Crystal  Space group  System  Functional  Remark  Result
monoclinic HfO2  P21/c  interstitial H next to interstitial N, net spin 0 μB at charge +2 and 1 μB at charge +1, in a metastable form at charge +2  HSE06  one charge is never the lowest (negative U); one vibration describes it poorly; such values missed their lab check  Huang Rhys factor (charge +2, from the geometry of charge +1) 34; effective phonon energy (charge +2, along the +2/+1 configuration coordinate) 63 meV; effective phonon energy (charge +1, along the +2/+1 configuration coordinate) 32 meV
low quartz (silicon(IV) oxide)  -  nitrogen interstitial (N_i), N↑ − N↓ equivalent to 1 μB at q = -2 and 0 μB at q = -3, higher-lying local minimum at q = -3  r2SCAN  one charge is never the lowest (negative U); an unsure charge correction; one vibration describes it poorly; such values missed their lab check  Huang Rhys factor (charge -2, from the geometry of charge -3) 87; effective phonon energy (charge -2, along the -2/-3 configuration coordinate) 21 meV; Huang Rhys factor (charge -3, from the geometry of charge -2) 61; effective phonon energy (charge -3, along the -2/-3 configuration coordinate) 29 meV; emission width at 0 K (hole capture at charge -3) 0.53 eV